{"formula": "CeTlRbCl6", "sg": "P-31c, no. 163", "xc": "r2SCAN+rVV10", "occupation n_4p per Rb atom": 6.0, "centre of gravity of the occupied Rb 4p states with respect to the top of the valence band [eV]": -8.89, "occupation n_6s per Tl atom": 1.9, "centre of gravity of the occupied Tl 6s states with respect to the top of the valence band [eV]": -2.79, "occupation n_6p per Tl atom": 0.7, "occupation n_5d per Ce atom": 2.0}
{"formula": "Zn7Au2Ag2", "sg": "C2/m, no. 12", "xc": "r²SCAN", "occupation n_4d per Ag atom": 9.9, "normalized first moment of the occupied Ag 4d projected density of states about E_F [eV]": -5.60, "occupation n_5d per Au atom": 9.8, "normalized first moment of the occupied Au 5d projected density of states about E_F [eV]": -5.41, "occupation n_3d per Zn atom": 10, "normalized first moment of the occupied Zn 3d projected density of states about E_F [eV]": -7.99}
{"formula": "C5H6CdCl3N3O2", "sg": "C2/c, no. 15", "xc": "r2SCAN+rVV10", "occupation n_4d per Cd atom": 10, "centre of gravity of the occupied Cd 4d states with respect to the top of the valence band [eV]": -6.76, "occupation n_2p per C atom": 2.6, "centre of gravity of the occupied C 2p states with respect to the top of the valence band [eV]": -5.40, "occupation n_2p per O atom": 4.4, "centre of gravity of the occupied O 2p states with respect to the top of the valence band [eV]": -3.19}
{"formula": "PuLi7O6", "sg": "R3, no. 146", "xc": "r2SCAN+U", "occupation n_6d per Pu atom": 1.7, "centre of gravity of the occupied Pu 6d states with respect to the top of the valence band [eV]": -3.12, "occupation n_5f per Pu atom": 4.6, "centre of gravity of the occupied Pu 5f states with respect to the top of the valence band [eV]": -1.52, "occupation n_2p per O atom": 5.1, "centre of gravity of the occupied O 2p states with respect to the top of the valence band [eV]": -2.02}
{"formula": "LaPd3Ge", "sg": "Cmcm", "xc": "r²SCAN", "occupation n_5d per La atom": 1.9, "normalized first moment of the occupied La 5d projected density of states about E_F [eV]": -2.78, "occupation n_4f per La atom": 0.2, "normalized first moment of the occupied La 4f projected density of states about E_F [eV]": -2.29, "occupation n_4d per Pd atom": 9.3, "normalized first moment of the occupied Pd 4d projected density of states about E_F [eV]": -3.31}
{"formula": "TiZnSr2S5", "sg": "Cmc21, no. 36", "xc": "r²SCAN", "occupation n_3d per Zn atom": 10, "centre of gravity of the occupied Zn 3d states with respect to the top of the valence band [eV]": -6.14, "occupation n_3d per Ti atom": 2.5, "occupation n_3p per S atom": 5.1, "centre of gravity of the occupied S 3p states with respect to the top of the valence band [eV]": -2.20}
{"formula": "Mg2MnGaN4", "sg": "Pmn21", "xc": "r²SCAN", "occupation n_3d per Mn atom": 5.0, "centre of gravity of the occupied Mn 3d states with respect to the top of the valence band [eV]": -4.13, "occupation n_4s per Ga atom": 0.8, "centre of gravity of the occupied Ga 4s states with respect to the top of the valence band [eV]": -9.41, "occupation n_4p per Ga atom": 1.0, "centre of gravity of the occupied Ga 4p states with respect to the top of the valence band [eV]": -4.59}
{"formula": "Ga3ZnBa", "sg": "I-4m2, no. 119", "xc": "r²SCAN", "occupation n_4p per Ga atom": 2.6, "normalized first moment of the occupied Ga 4p projected density of states about E_F [eV]": -2.81}
{"formula": "NpScCdO6", "sg": "P-31c, no. 163", "xc": "r²SCAN", "occupation n_4d per Cd atom": 9.9, "centre of gravity of the occupied Cd 4d states with respect to the top of the valence band [eV]": -6.31, "occupation n_3d per Sc atom": 1.1, "centre of gravity of the occupied Sc 3d states with respect to the top of the valence band [eV]": -2.42, "occupation n_6d per Np atom": 1.7, "centre of gravity of the occupied Np 6d states with respect to the top of the valence band [eV]": -3.44}
{"formula": "Bi6GaIn8", "sg": "R-3, no. 148", "xc": "r2SCAN+rVV10", "occupation n_5s per In atom": 1.4, "normalized first moment of the occupied In 5s projected density of states about E_F [eV]": -4.71, "occupation n_5p per In atom": 1.6, "occupation n_4s per Ga atom": 1.6, "normalized first moment of the occupied Ga 4s projected density of states about E_F [eV]": -5.12, "occupation n_4p per Ga atom": 1.6}
{"formula": "AlNiBi2O6", "sg": "R3, no. 146", "xc": "r2SCAN+U", "occupation n_3d per Ni atom": 8.2, "centre of gravity of the occupied Ni 3d states with respect to the top of the valence band [eV]": -2.97, "occupation n_2p per O atom": 5.1, "centre of gravity of the occupied O 2p states with respect to the top of the valence band [eV]": -3.01}
{"formula": "Mn2PbRbCl8", "sg": "P-3, no. 147", "xc": "r2SCAN+U+rVV10", "occupation n_4p per Rb atom": 6.0, "centre of gravity of the occupied Rb 4p states with respect to the top of the valence band [eV]": -9.25, "occupation n_6s per Pb atom": 1.8, "centre of gravity of the occupied Pb 6s states with respect to the top of the valence band [eV]": -6.50, "occupation n_6p per Pb atom": 1.4, "occupation n_3d per Mn atom": 5.2}
{"formula": "ordered Sr0.25Ca0.75Rh2", "sg": "R3m, no. 160", "xc": "r²SCAN", "occupation n_4d per Rh atom": 8.5, "normalized first moment of the occupied Rh 4d projected density of states about E_F [eV]": -2.16}
{"formula": "Pd2BiBa3O9", "sg": "C2/c, no. 15", "xc": "r²SCAN", "occupation n_4d per Pd atom": 7.9, "normalized first moment of the occupied Pd 4d projected density of states about E_F [eV]": -4.01, "occupation n_2p per O atom": 5.1, "normalized first moment of the occupied O 2p projected density of states about E_F [eV]": -2.91}
{"formula": "BaFr2P2O6", "sg": "R-3m, no. 166", "xc": "r²SCAN", "occupation n_5p per Ba atom": 5.9, "centre of gravity of the occupied Ba 5p states with respect to the top of the valence band [eV]": -11.09, "occupation n_3p per P atom": 1.5, "centre of gravity of the occupied P 3p states with respect to the top of the valence band [eV]": -4.99, "occupation n_2p per O atom": 5.2, "centre of gravity of the occupied O 2p states with respect to the top of the valence band [eV]": -2.59}
{"formula": "In3BiSe6", "sg": "P21/m, no. 11", "xc": "r2SCAN+rVV10", "occupation n_4p per Se atom": 4.5, "centre of gravity of the occupied Se 4p states with respect to the top of the valence band [eV]": -2.07}